DFT results

r²SCAN gives an O atom (bonded to 1 In and 3 Zn; 3.70 Å from the defect) at interstitial H (charge +1; as a hydroxyl; nearest metals Ga at 2.3 Å, Zn at 2.4 Å, Zn at 2.6 Å, In at 2.8 Å and In at 2.8 Å) in amorphous InGaZnO4 (remark: such values missed their lab check; a learned potential made the glass; includes a lasting rearrangement of the glass; the sign means little, as η is near 1) a NQCC C_Q for ¹⁷O of 1.64 MHz and a η (EFG) of 0.91.
PBEsol on HSE06 geometries predicts that the B_Si–Ge_Si center in alpha-quartz silica (charge 0, spin 1/2, about C1 symmetry, nucleus: Si with 4 O at 1.61 to 1.62 Å, 3.92 Å from the atom with the most spin) (remark: the isotropic part lacks core polarization) has an isotropic part of the ²⁹Si hyperfine tensor of 1.92 MHz and a silicon-29 dipolar hyperfine coupling constant (A∥ − A_iso)/2 of -0.26 MHz.